Calculations on the (010) surface plane of AlMo2WN4 (Cm, #8) (film thickness 7.7 Å) with DFT (PBE) yield an electronic density of states near the Fermi level (within about 0.2 eV) of 0.431 states/eV per atom.
With DFT (PBE), we obtain for the (11-20) surface plane of TaHfSi2 (R-3m, #166) (film thickness 3.7 Å) an electronic density of states near the Fermi level (within about 0.2 eV) of 0.475 states/eV per atom.
Calculations on the (001) surface plane of AlMg (Fd-3m, #227) (film thickness 8.5 Å) with DFT (PBEsol) (remark: doubtful) yield an electronic density of states near the Fermi level (within about 0.2 eV) of 0.621 states/eV per atom.
As measured, Fe0.5Ni0.5 (alloy, Fm-3m) has an ordered moment of 2.6 μB (for Fe, neutron diffraction and magnetometry). Calculations on L10 NiFe (P4/mmm) with DFT (PBEsol) yield an electronic density of states near the Fermi level (within about 0.2 eV) of 0.630 states/eV per atom, a Fermi-surface average of v_F of 4.766 10⁵ m/s, an electron spin polarization in an energy window around E_F of -48.12 % and a maximum spin magnetic moment on a single atom of 2.613 Bohr magnetons.
Calculations on CoCuSn (P63/mmc) with DFT (PBE) yield an electronic density of states near the Fermi level (within about 0.2 eV) of 0.678 states/eV per atom.
With DFT (PBEsol), we obtain for Au3Cu (Pm-3m, #221) (remark: doubtful) an electronic density of states near the Fermi level (within about 0.2 eV) of 0.243 states/eV per atom.
Calculations on ZrHf2CN2 (I4/mmm, #139) with DFT (PBE) yield an electronic density of states near the Fermi level (within about 0.2 eV) of 0.252 states/eV per atom.
Calculations on the (001) surface plane of fcc gold (film thickness 10.2 Å) with LDA (VWN) yield an electronic density of states near the Fermi level (within about 0.2 eV) of 0.269 states/eV per atom.
With DFT (PBE), we obtain for the (100) surface plane of PdPtSi2 (Pmn2_1, #31) (film thickness 3.6 Å) an electronic density of states near the Fermi level (within about 0.2 eV) of 0.627 states/eV per atom.
With r²SCAN+rVV10, we obtain for the (001) surface plane of orthorhombic SnTi3 (film thickness 7.0 Å) an electronic density of states near the Fermi level (within about 0.2 eV) of 1.616 states/eV per atom.
Calculations on the (11-20) surface of PbSiGe2 (R3m) (6.3 Å film) with DFT (LDA) yield an electronic density of states near the Fermi level (within about 0.2 eV) of 0.286 states/eV per atom.
With DFT (LDA), we obtain for the (010) surface plane of Ni2GeSi (P2_1/m, #11) (film thickness 5.1 Å) an electronic density of states near the Fermi level (within about 0.2 eV) of 0.500 states/eV per atom.
Calculations on a (110)-cut slab of LaSe (lanthanum monoselenide) (approximately 8 Å thick, with Lu on the outermost La sites) with DFT (PBEsol) yield an electronic density of states near the Fermi level (within about 0.2 eV) of 0.648 states/eV per atom.
Calculations on the (010) surface plane of Ta2HfC3 (Immm, #71) (film thickness 4.5 Å) with DFT (PBEsol) yield an electronic density of states near the Fermi level (within about 0.2 eV) of 0.409 states/eV per atom.
Calculations on GaInTe2 (R-3m, #166) with RPBE yield an electronic density of states near the Fermi level (within about 0.2 eV) of 0.476 states/eV per atom and a Fermi-surface average of v_F of 7.509 10⁵ m/s.
Calculations on the (100) surface plane of W3Ti2 (C2/m, #12) (film thickness 19.3 Å) with rev-vdW-DF2 yield an electronic density of states near the Fermi level (within about 0.2 eV) of 1.124 states/eV per atom.